Calculated properties

compound & symmetry & method & remark & result \\
\hline
AlLa$_{2}$P$_{3}$ & #62 & r2SCAN & - & net magnetic moment μ 0.00 μB/atom \\
Zr$_{2}$Hf$_{2}$KN$_{5}$ & #166 & PBEsol & - & ⟨γ⟩_Wulff 0.98 J m-2; dominant facet family's share of the equilibrium crystal shape (ECS) area 54 %; Wulff shape flatness 2.39; degree of elongation of the equilibrium particle shape 1; Wulff shape sphericity Ψ 0.74; formation energy of a 5 nm nanoparticle -1.527 eV per atom \\
Si$_{2}$Te$_{2}$SeS & #5 & HSE06 & - & theoretical min. direct gap 2.35 eV; theoretical fundamental gap including spin–orbit effects 1.91 eV \\
Na$_{5}$LiC$_{6}$O$_{12}$ & #1 & r2SCAN+rVV10 & - & enthalpy of formation -1.68 eV per atom \\
W$_{2}$Tl$_{6}$TeO$_{18}$ & #4 & r2SCAN+rVV10 & - & enthalpy of formation -1.33 eV per atom \\
Na2SeO4 & Fddd & r2SCAN+rVV10 & - & volume per atom 13.3 Å³ per atom \\
Al$_{4}$NiFe$_{4}$Mn & #160 & r2SCAN & - & net magnetic moment μ 0.00 μB/atom \\
ThAl$_{2}$SrO$_{6}$ & #63 & PBE0 & - & volume per atom 10.7 Å³ per atom \\
BeZnS$_{2}$ & #31 & r2SCAN, without spin-orbit coupling, at 300 K & - & electron effective mass for density of states calculations 0.45 m0; DOS effective mass m$_{d}$* for holes 2.03 m0 \\
Ti$_{3}$Lu$_{2}$O$_{7}$S$_{2}$ & #11 & HSE06 & - & enthalpy of formation -3.04 eV per atom \\
AlMgTbTe$_{4}$ & #62 & HSE06 & 4f levels left out & theoretical band gap 1.85 eV \\
CuRu$_{3}$K$_{2}$P$_{4}$ & #115 & r2SCAN & - & theoretical band gap 0.00 eV \\